Simulation summary

At the DD-r2SCANH with spin-orbit coupling level, K2W2O7 (potassium tungsten oxide) (P21/c) shows a calculated bandgap of 4.9 eV.

At the HSE level, KLiRa7Ni7C16 (Pm) shows a calculated bandgap of 0.8 eV.

According to HSE, NaBa7Sr16Fe16N32 (Pm) has a calculated bandgap of 0.0 eV.

At the HSE level, Gd2ZrO5 (gadolinium zirconium oxide) (Cmcm) shows a calculated bandgap of 5.5 eV.

At the HSE level, BaCa(O2)2 (P4/mbm) shows a calculated bandgap of 3.6 eV.

According to HSE, Li3Ga4SbTe6 (R3) has a calculated bandgap of 2.0 eV.

At the DD-r2SCANH with spin-orbit coupling level, MgZrS3 (magnesium zirconium sulfide) (R-3) shows a calculated bandgap of 2.7 eV.

At the GW (G0W0 from r2SCAN) level, KSc3In2Se6 (potassium scandium indium selenide) (C2/m) (start: r²SCAN) shows a calculated bandgap of 1.5 eV.

At the G0W0 with spin-orbit coupling level, Mg4TeSe3 (P4/nmm) shows a calculated bandgap of 2.5 eV.

At the HSE level, Sr7Sn23Sb2O32 (P1) shows a calculated bandgap of 1.4 eV.

According to HSE, Cd6SnSe4S4 (P-42m) has a calculated bandgap of 1.9 eV.

According to r²SCAN, Cd14AuScZr2Ti14O48 (R3) has a calculated bandgap of 2.4 eV.

At the HSE level, Sb4B3N3 (P321) shows a calculated bandgap of 0.1 eV.

According to DD-r2SCANH with spin-orbit coupling, K5Mo4AsO16 (P-1) has a calculated bandgap of 6.1 eV.

At the HSE level, Li12Mg3Hf2Zr7N18 (C2/m) shows a calculated bandgap of 2.5 eV.

At the HSE level, ScHf4N5 (scandium hafnium nitride) (R-3m) shows a calculated bandgap of 0.0 eV.

According to r²SCAN, BaMg2I6 (barium magnesium iodide) (P-31m) has a calculated bandgap of 4.0 eV.

At the HSE level, GaGe2Te (P-3m1) shows a calculated bandgap of 0.8 eV.

At the HSE level, Rb2Ba22Si8O39 (P4/m) shows a calculated bandgap of 3.3 eV.

At the HSE level, Ba5CuO(PO4)3 (P63/m) shows a calculated bandgap of 4.2 eV.

According to HSE, alpha-HfNBr has a calculated bandgap of 3.2 eV.

According to r²SCAN, MoFe4Ge4 (I4/m) has a calculated bandgap of 0.0 eV.

At the HSE level, Rb17Na6InAl8F48 (R3m) shows a calculated bandgap of 6.4 eV.

According to r2SCAN+rVV10, SnGe4 (I41/a) has a calculated bandgap of 0.1 eV.

According to HSE, CdSnO3 (cadmium tin oxide) (R3c) has a calculated bandgap of 2.5 eV. Experiment gives CdSnO3 (perovskite) a band gap of 3.0 eV.

According to HSE, Sr10(O2)(PO4)6 (P-6) has a calculated bandgap of 4.2 eV.

According to HSE, La15TcO16Se4S8 (Pmm2) has a calculated bandgap of 2.8 eV.

According to HSE, Y2(CN2)NCl (Cmmm) has a calculated bandgap of 3.0 eV.

According to r²SCAN, Y5BiSb4 (yttrium bismuth antimonide) (I4/m) has a calculated bandgap of 0.0 eV.

At the HSE level, MgTlAs (magnesium thallium arsenide) (R-3m) shows a calculated bandgap of 0.0 eV.

According to r²SCAN, NiPbGe (nickel lead germanide) (Cmcm) has a calculated bandgap of 0.0 eV.

At the HSEsol level, CuZrNS (R-3m) shows a calculated bandgap of 0.5 eV.